| Crystal | Symmetry | Case | Functional | Remark | Result |
|---|---|---|---|---|---|
| rubidium lithium chromium iodide (Rb<sub>2</sub>LiCrI<sub>6</sub>) | - | film with its surfaces parallel to the (10-10) planes, around 14 Å in thickness, indices relative to the ordered structure's axes, outermost I exchanged for Cl | SOGGA | - | ionization potential 5.08 eV |
| cadmium manganese sulfide (Cd<sub>4</sub>MnS<sub>5</sub>) | I-4, tetragonal | I substitutional on S (I<sub>S</sub>) (next to 3 Cd and 1 Mn), on 1 of 15 sublattice sites | LDA | doubtful: the moment doesn't fit the electron count, so bands are partly filled on this k-mesh | net spin magnetic moment per cell 14.81 μB; largest atomic spin magnetic moment 4.601 μB |
| BaTeS<sub>3</sub> (001) | Pnma, orthorhombic | 22.0 Å thin film | PBEsol | - | electron affinity χ 3.04 eV |
| Ba<sub>4</sub>Cu<sub>3</sub>O<sub>6</sub>Se | Im-3m, cubic | neutral interstitial Ar atom (Ar<sub>i</sub>), cell size N<sub>atoms</sub> = 28 | r2SCAN+rVV10 | - | N(E) within ~0.4 eV of E<sub>F</sub> 0.164 states/eV per atom |
| SrO2 | Immm | (010) surface, 10.9 Å film | TASK | - | electron affinity χ 0.46 eV |
| hafnium indium carbide MAX phase | - | - | r2SCAN | - | V/N 17.5 Å³ per atom |
| In<sub>2</sub>BP<sub>2</sub>As | Cm, monoclinic | - | HSE06 | - | V/N 20.8 Å³ per atom |
| Ba4Zn2As2BiSb | Pm | - | N12 | doubtful: the gap is so narrow that the bands may be inverted | conduction-band effective mass 0.11 m_e |